Computed values

SrAl2Ge2 (Fmmm) was studied in optB88-vdW (remark: doubtful: it relaxed to a cell whose proportions differ from the given one's by over 8%), where its mean density of states in a window of roughly ±0.4 eV centred on EF equals 0.238 states/eV per atom.
Within r2SCAN, a neutral vacant Pd site (next to 3 Mg, 7 Pd and 2 Sb) in MgPd4Sb (C2/m) (36-atom cell, from the pure elements) (remark: doubtful: it includes the strain energy of another functional's geometry) is found to have a defect formation energy of 0.65 eV.
A (10-10)-oriented surface of Ti3Ir2Ge3 (P-62m) (18.3 Å film) was studied in r2SCAN, where its mean density of states in a window of roughly ±0.2 eV centred on EF equals 0.720 states/eV per atom.
RuIn3 (Pnma) was studied in r2SCAN, where its lattice parameter a equals 7.336 Å, its b-axis lattice constant equals 8.521 Å, its lattice parameter c equals 5.297 Å, its ρ equals 8.936 g/cm3, its mean nearest-neighbour distance equals 2.725 Å and its separation of the closest pair of atoms equals 2.708 Å.
Within LDA, a neutral Ge interstitial in Ge7SSe5Te (Cm) (42-atom cell, from the pure elements) (remark: doubtful: it includes the strain energy of another functional's geometry) is found to have a defect formation energy of 1.80 eV.
Within WC, the (001) surface of PdAg2 (I4/mmm) (17.8 Å film) is found to have a mean density of states in a window of roughly ±0.2 eV centred on EF of 0.356 states/eV per atom.
Within r2SCAN, an Y-for-Sn substitution in Ti5Sn3 (P6_3/mcm) (1 in 12) is found to have a mean density of states in a window of roughly ±0.4 eV centred on EF of 0.908 states/eV per atom.
A (10-10)-oriented surface of Ba5Ca (P-62m) (12.8 Å film) was studied in HSE06 (remark: doubtful: the cells may differ in a second way, such as a distortion that only some of them made, so their differences needn't come from the stated change), where its WF equals 2.31 eV.
Within PET-OMat-S (machine-learned potential), a neutral vacant Au site in AuCu4Sn (F-43m) (24-atom cell, from the pure elements) is found to have a defect formation energy of 0.90 eV.
Within r2SCAN, a Zn-for-In substitution (site 4 of 6) in In3PAs2 (Pm) (1 in 12) is found to have a lattice parameter a of 7.326 Å, a b-axis lattice constant of 4.231 Å, a lattice parameter c of 10.44 Å, a mean dopant-site bond length (CN = 4) of 2.463 Å and a per-atom volume change ΔV/V0 of -2.100 %.
Within HLE16, a (110)-oriented surface of TaRu2In (P4/mmm) (4.5 Å film) (remark: doubtful) is found to have a WF of 4.85 eV.
Within r2SCAN+D3(BJ)-ATM, C substituting for O (site 5 of 7) in Ba2Ti13O22 (Cmce) (1 in 44) is found to have a theoretical ε(lowest unoccupied) − ε(highest occupied) of 0.000 eV.